Simulation summary

Crystal, Space group, System, Theory, Calculated band gap [eV]
Al5CuNi2, "R3m, #160", "(11-20)-oriented surface, t_film = 5.6 Å", HSE03, 0.00